Calculated properties

r2SCAN meta-GGA gives ScHf₂Zn₆ [P6/mmm] a quadrupole coupling size (Hf) of 2356 MHz, a highest NQR line (Hf) of 505 MHz, a field gradient Vzz (Zn) of 5.82 ×10²¹ V/m², a field gradient's asymmetry (Zn) of 0.34, a quadrupole coupling size (Zn) of 17.2 MHz and a highest NQR line (Zn) of 5.03 MHz. r²SCAN+U gives NiTi₂(PO₄)₃ [R3̄c] a quadrupole coupling size (Ti) of 25.8 MHz, a highest NQR line (Ti) of 5.53 MHz, a field gradient Vzz (P) of 1.21 ×10²¹ V/m² and a field gradient's asymmetry (P) of 0.43. r²SCAN+rVV10 predicts that C16H20INO2 [P-1] has a quadrupole coupling size (I) of 115 MHz and a highest NQR line (I) of 32.4 MHz. r2SCAN meta-GGA gives La₂Co₃ZnGe₄ [P4̄m2] a quadrupole coupling size (Zn) of 4.03 MHz and a highest NQR line (Zn) of 1.21 MHz.